{"compound": "orthorhombic CdS3Zn2", "space_group": "Cmc21", "method": "Stillinger-Weber (force field)", "ΔH_mix relative to ZnS (P63mc) and CdS (P63mc) [meV/atom]": 10.23}